Computed values

Crystal  Symmetry  Method  Remark  Result
orthorhombic CaSn2Se2S  #38  optB88-vdW  doubtful: the cell and its end members may not have kept one structure  energy of mixing from CaSn2S3 and CaSn2Se3 in the I4/mmm structure 6.538 meV/atom
cubic BaCa3Pd  #221  PET-OMat-S (machine-learned potential)  -  formation energy -0.31 eV per atom